crystal & symmetry & case & method & result \\
\hline
ZrHfO4 & Pc & complex of W replacing Hf and C replacing O, polar orthorhombic phase, alternating Hf and Zr (001) planes, 0 charge state, 3-fold coordinated O site, C1 symmetry & PBEsol at r2SCAN's lattice & bond length C-W (at the defect) 1.796 Å \\
molybdenite (MoS2) & P6_3/mmc & complex of W replacing Mo and C replacing S, 2H polytype, lattice fixed to experiment, defect charge -1, point group Cs & r2SCAN meta-GGA & bond length C-W (at the defect) 2.038 Å; net spin moment 1 μB \\